Simulation summary

1. adsorbate-free GaSb(110), etch step NF3(g) → F (on 1 Ga) + NF2 (on 1 Sb) (NF3 breaking its N-F bond), supercell cross-section 1.58 nm²: HSE06-D3(BJ)//r²SCAN+rVV10 (remark: not checked against measurements) activation energy from the adsorbed state 0.28 eV, ΔE_TS vs. isolated reactants 0.13 eV, reverse barrier 2.09 eV, overall activation barrier ΔE‡ (largest uphill difference between any state and a subsequent one) 0.28 eV
2. cyclo[CCCCHCH] on D0₂₃ ZrAl3(110) with Al termination: RPBE//rev-vdW-DF2 (remark: the same calculation in rev-vdW-DF2 missed its lab check) ΔE_f [CH4(g)/H2(g) reference] 7.97 eV
3. α-Al2O3 (space group R-3c, rhombohedral), Si–C complex (SiAl–CO), charge +2, spin 1/2, about C1 symmetry, nucleus: O with 4 Al at 1.86 to 2.12 Å, 2.53 Å from the atom with the most spin: HSE ¹⁷O hyperfine coupling (A_xx + A_yy + A_zz)/3 -23.0 MHz, axial component of the ¹⁷O hyperfine tensor, (A∥ − A_iso)/2 -8.93 MHz, quadrupolar coupling constant χ of oxygen-17 2.11 MHz, η 0.23, atomic spin population (Voronoi partitioning) 0.054 electrons, PAW-sphere s spin population of the atom 0.003 electrons
4. the reaction SiH(CH3)3* → Si(CH3)3* + H* on Pt(111): harmonic transition-state theory on r²SCAN+rVV10//rev-vdW-DF2 (remark: the same calculation in rev-vdW-DF2 missed its lab check on barriers; the path may rise further; it probably has a faster way to split; only an estimate, as no saddle converged) log10 of the forward rate constant in s⁻¹ at 200 °C 6.7, log10 of the forward rate constant in s⁻¹ at 300 °C 7.5, log10 of the forward rate constant in s⁻¹ at 400 °C 8.1, 300 °C reverse rate constant per site at unit coverages, log10(k/s⁻¹) -7.4, log10 of the probability of reaction per surface impingement from the gas at 300 °C -2.0
5. amorphous InGaO_x (In/Ga = 1/1), H atom (of a hydroxyl; nearest O at 1.002 and 1.54 Å; its O has Ga at 1.94 Å (which has 6 O), In at 2.09 Å (4 O)) at interstitial H (charge -1; as a hydroxyl; nearest metals Ga at 2.3 Å, In at 2.6 Å, In at 2.7 Å, Ga at 2.7 Å and Ga at 2.7 Å): LAK on r²SCAN geometries (remark: such values missed their lab check, which had only other elements; a learned potential made the glass; metals trap two of the electrons, and in HSE06 such forms are almost never as stable as charge +1; includes a lasting rearrangement of the glass) C_Q (e²qQ/h) of ²H 0.178 MHz, quadrupole asymmetry parameter η 0.17
6. zinc-blende GaAs (space group F-43m), interstitial Ir, in its lowest form at each charge: HSE lowest principal value of the elastic dipole tensor for q = -1, E_F = E_VBM (positive = expansive) 6.5 eV, intermediate principal component of the defect elastic dipole in charge state -1, Fermi energy at the valence-band maximum, positive for a defect that expands the host 7.0 eV, maximum eigenvalue of the elastic dipole tensor P_ij for q = -1 and E_F = E_VBM (positive = expansive) 9.4 eV
7. monoclinic HfO2(-111) hydroxylated to 2.3 bridged and 2.3 terminal OH groups/nm², N atom (in C6H18N3Sn; bonded to 2 C and Sn, and to Hf of the surface; one of 2 alike) of the adsorbed product of the step O-H* + Sn(NMe2)4 → O-Sn(NMe2)3* + HNMe2, adsorption density 0.76 nm⁻²: r²SCAN on r²SCAN+rVV10 geometries (remark: the product may have lower forms) atoms-in-molecules (AIM) charge on N in the ground state -1.26 e, net Bader charge of the core-ionized nitrogen atom, core-hole charge included -1.19 e, number of electrons gained by the adsorbate on core-hole formation from Bader analysis, which overestimates the charge transfer 0.23, highest minus lowest initial-state N 1s core-level shift (CLS) among like atoms 0.21 eV
8. Al(CH3)2Cp adsorbed on Al/Cu-terminated θ-CuAl2(101): rev-vdW-DF2 nearest-neighbour Al_ads–Cu_surf distance 2.52 Å, d_min(Al_ads-Al_surf) 2.95 Å, nearest-neighbour C_ads–Al_surf distance 2.19 Å, maximum Al-C bond length within the adsorbate 2.34 Å, longest C-C bond length in the adsorbate 1.46 Å
9. Ir(CH2CHCHCH2)Cp adsorbed on Ir(111) precovered with 5.6 CO per nm², 1.61 nm² cell: rev-vdW-DF2 (remark: this method missed its lab check on clean surfaces) formation energy (against Ir(CH2CHCHCH2)Cp(g)) -1.03 eV, adsorption energy penalty vs. the clean surface (positive = weaker binding) -0.01 eV
10. TaAl3 (space group I4/mmm, tetragonal), D0₂₂, [100] uniaxial compression, all other stress components zero: r²SCAN strain energy at 11% compressive strain 135.4 meV/atom, strain energy at 11.6% compressive strain 148.3 meV/atom, strain energy at 12% compressive strain 158.1 meV/atom, strain energy at 12.5% compressive strain 169.4 meV/atom, strain energy at 13% compressive strain 180.5 meV/atom, strain energy at 14% compressive strain 201.0 meV/atom
11. the gas-phase dissociative ionization e⁻ + SnCl3(OSiH3) → SnCl3⁺ + SiH3O + 2 e⁻: CCSD(T)//ωB97X-D3(BJ) (remark: not checked against measurements) 0 K thermochemical threshold energy 12.63 eV
12. wurtzite AlN (space group P63mc), interstitial Fe, charge +2: PBEsol (partly with r²SCAN force constants) + T-matrix (remark: not checked against measurements; the defect's scattering is probably a little low; a charged defect's resonance can depend on the cell's size) first (lowest) phonon-scattering resonance frequency, from phase shifts, whether sharp or broad 6.7 THz